Calculated properties

CsGeF₃ (R3c) by LDA → volume 18.9 Å³ per atom